Calculated properties

Q: What does r2SCAN on r2SCAN+rVV10 geometries give for a surface Ir atom (bonded to 9 Ir, and to Ga of the adsorbate; 1.2 Å below the adsorbate-free surface's top heavy atom; one of 2 alike) beside reacted GaEt3 (split into C2H5Ga (on Ir and O), C2H5 (on O) and C2H5 (on Ir)) on p(2×2)-O/Ir(111) (0.25 ML, fcc hollow) (adsorbed at an areal density of 0.98/nm²) (remark: other products may be lower)?
A: The ground-state q<sub>Bader</sub>(Ir) is -0.21 e and the Bader charge on Ir in the core-hole state, including the charge of the hole is -0.36 e.